crystal, symmetry, system, theory, "refractive index at 1550 nm, if that lies below the direct gap", "birefringence at 1550 nm, if that lies below the direct gap"
BaSrZr2SeS5, P21/m, "gap: own, wavelength: 1550, thickness: 500", "r2SCAN with independent particles and r2SCANh's gap, at 1550 nm", 2.66, 0.197
layered lithium niobite, -, "gap: G0W0, wavelength: 1550, thickness: 500", "r2SCAN with independent particles and G0W0's gap, at 1550 nm", 2.81, 0.984